With DFT-PBEsol, we obtain for A15 Cr3Ge an a-axis length of 4.529 Å. In experiments on it, a = 4.63 Å (A15).